First-principles data

gas-phase dissociation InCl3(NMe3)⁻ → InCl2(NMe3) + Cl⁻ by ωB97M-V//ωB97X-D3(BJ) (remark: not checked against measurements) → dissociation energy (T = 0 K) 1.84 eV
the gas-phase dissociation Se(OMe)2⁺ → Se(OMe)⁺ + OCH3 by ωB97M-V//ωB97X-D3(BJ) (remark: not checked against measurements) → dissociation energy (T = 0 K) 2.87 eV
the gas-phase dissociation HfCl4(py)⁻ → HfCl3(py) + Cl⁻, py: pyridine by ωB97M-V//ωB97X-D3(BJ) (remark: not checked against measurements) → dissociation energy (T = 0 K) 2.64 eV
F⁻ + CFBrI dissociation channel of isolated CF2BrI⁻ by ωB97M-V//ωB97X-D3(BJ) (remark: not checked against measurements) → dissociation energy (T = 0 K) 3.01 eV